Computed values

We ran DFT (PBEsol) on Mg2CdZnTe4 (P-42m) and found that its V/N is 32 A^3/atom.
We ran HSE06 hybrid DFT on Ag$_{4}$SrBaGe$_{2}$Si$_{2}$ (Amm2, no. 38) (under biaxial strain of +4.5% in the (001) plane) and found that its theoretical E$_{g}$ is 0.0 eV.
When CoPt2Pd (P-1) is calculated with HSE06 hybrid DFT, the net magnetization is 0.8 μB/atom.
When SnMnAg$_{2}$S$_{4}$ (I-42m, no. 121) is calculated with HSE06 hybrid DFT, the V/N is 21 A^3/atom.
When ZnMg$_{3}$O$_{4}$ (Cmmm, no. 65) is calculated with r2SCAN meta-GGA, the lattice thermal conductivity (κ$_{xx}$ + κ$_{yy}$ + κ$_{zz}$)/3 at 300 K is 20.91 W/(m·K) and the average lattice thermal conductivity of the isotopically pure crystal at 300 K is 21.78 W/(m·K).
We ran DFT (PBEsol) on IrRhCdAl (F-43m) (remark: without LO-TO splitting) and found that its highest-frequency Γ mode without LO–TO splitting is 259 cm-1.
When Bi$_{2}$Ca$_{3}$Se$_{6}$ (R-3m, no. 166) is calculated with r2SCAN+rVV10, the V/N is 27 A^3/atom.
When AlCsSe$_{2}$ (Ama2, no. 40) is calculated with r2SCAN meta-GGA, the V/N is 39 A^3/atom.
We ran LAK on In$_{2}$Ag$_{2}$SeS$_{3}$ (Pm, no. 6) and found that its DOS within ~0.4 eV of E$_{F}$ is 0.047 states/eV per atom.
When TlHSe (P-1, no. 2) is calculated with rVV10 (remark: without LO-TO splitting), the highest-frequency Γ mode without LO–TO splitting is 4242 cm-1.
When CuSr$_{2}$O$_{3}$ (Immm, no. 71) is calculated with PBEsol+DMFT, the largest lasting magnetic moment of any d shell in the paramagnetic regime is 0.139 μ_B, the maximum instantaneous local moment of a d shell is 0.760 μ_B and the quasiparticle mass enhancement 1/Z is 1.612.
When Ni$_{4}$LaSr (F-43m, no. 216) is calculated with DFT-LDA, the V/N is 15 A^3/atom.
We ran vdW-DF-cx on BiAlNaH (P6$_{3}$mc, no. 186) and found that its hole conductivity effective mass (directional harmonic mean) is 0.151 m_e.
When AgIrTe$_{4}$ (P2/m, no. 10) (P = 1 GPa) is calculated with BLYP, the lowest Γ-point phonon frequency excluding acoustic modes (imaginary reported as negative) is 55.24 cm-1.
We ran MACE-MPA-0 (machine-learned potential) on AlCuZnHf (F-43m, no. 216) and found that its V/N is 15 A^3/atom.
When ZrB (Cmcm, no. 63) is calculated with BEEF-vdW, the V/N is 14 A^3/atom.
When NbV$_{3}$N$_{4}$ (Pmm2, no. 25) is calculated with r2SCAN meta-GGA, the V/N is 9 A^3/atom.
We ran rev-vdW-DF2 on BSe (Fmm2) and found that its E$_{f}$ is -0.1 eV/atom.
We ran r2SCAN-L on AlRbS$_{2}$ (C2/c, no. 15) and found that its E$_{f}$ is -1.5 eV/atom.
We ran PET-OMat-S (machine-learned potential) on InGaNSb (Pmn21) and found that its lowest Γ-point phonon frequency excluding acoustic modes (imaginary reported as negative) is 48.70 cm-1.
When BiAs$_{2}$PS$_{6}$ (Pm, no. 6) is calculated with MS1 (remark: doubtful: it includes the strain energy of another functional's geometry), the excess enthalpy over a mechanical mixture of P21/m BiAs$_{3}$S$_{6}$ and P21/m BiP$_{3}$S$_{6}$ is -4.143 meV per atom.
When TiCu2Al (Fm-3m) (+2% biaxial strain in the (110) plane) is calculated with r2SCAN+D3(BJ)-ATM, the DOS within ~0.2 eV of E$_{F}$ is 0.406 states/eV per atom, the ⟨v$_{F}$⟩ is 5.216 10⁵ m/s, the E(ε) − E(0) is 9.563 meV per atom and the average in-plane stress (tensile positive) is 5.577 GPa.
When Mo$_{3}$AsP$_{2}$ (P-62c, no. 190) is calculated with PET-OMat-S (machine-learned potential), the E$_{f}$ is -0.5 eV/atom.
When Ca$_{2}$OTe (P4/nmm, no. 129) is calculated with r2SCAN+D4, the static dielectric constant κ is 13.